| compound | case | theory | remark | change in adsorption energy relative to the clean surface (positive = weaker binding) [eV] |
|---|---|---|---|---|
| MoBr4 adsorbed on Mo(110) precovered with 14.3 Al per nm² | 1.12 nm² cell | r2SCAN+rVV10//rev-vdW-DF2 | the same calculation in rev-vdW-DF2 missed its lab check on clean surfaces; it may split as it lands; an adsorbed state may be short-lived; the clean surface was searched harder than the layer | 2.72 |